amorphous HfO2 with 6.7 OH per nm², reaction HfCl4 → HfCl3* + Cl* at a full inhibitor layer of methanesulfonic acid (bound by MeSO3H + OH* → CH3SO3* + H2O; 4.2 per nm²), less one molecule per cell,, 1.19 nm² cell by r²SCAN+rVV10 (remark: not checked against measurements; one patch of a glass that a learned potential made; other bonds change too; the reference layer relaxed to a lower form) => ΔE<sub>rxn</sub> (separated reactants → adsorbed products) -0.58 eV
amorphous InGaZnO4, Zn atom (neighbours O at 1.92, 1.98 and 2.14 Å; H at 1.64 Å; nearest metal Zn at 2.72 Å; 1.64 Å from the defect) at an O vacancy holding one H (charge -1; as H on metal; the missing O was bonded to 2 In, 1 Ga and 1 Zn; nearest metals In at 1.6 Å, In at 2.0 Å, Zn at 2.2 Å, Ga at 3.3 Å and Ga at 3.4 Å) by LAK on r²SCAN geometries (remark: such values missed their lab check; a learned potential made the glass; metals trap two of the electrons, and in HSE06 such forms are almost never as stable as charge +1; the sign means little, as η is near 1) => ⁶⁷Zn NQCC (C_Q) 23.2 MHz, quadrupole asymmetry parameter η 0.93
amorphous mixed oxide of indium, gallium and zinc in the atomic proportions 2:2:1, O atom (bonded to 1 In and 2 Ga at 1.85 to 2.15 Å), non-defective cell, melt-quench realization 6 by r2SCAN meta-GGA (remark: such values missed their lab check; a learned potential made the glass) => C_Q(¹⁷O) 5.00 MHz, quadrupole asymmetry parameter η 0.43
H<sub>2</sub>* + F* → HF* + H* on an Al-terminated RuAl(100) slab by harmonic transition-state theory on r²SCAN+rVV10//rev-vdW-DF2 (remark: the same calculation in rev-vdW-DF2 missed its lab check on barriers; a lower minimum than the products' lies just after the saddle) => log10 of the reverse rate constant in s⁻¹ at 300 °C, per site at unit coverages 13.1